Computed values

With PBE+D3(BJ), we obtain for Sb substituting for Se (site 1 of 2) in Mo2SSe2Te [P-3m1] (1 in 12) (remark: doubtful) a net μ_spin per cell of 0.494 μB and a largest on-site spin moment of 0.054 μB.

Calculations on PtNiSi2 [P4mm] with vdW-DF2 yield a mean density of states in a window of roughly ±0.2 eV centred on E_F of 0.253 states/eV per atom.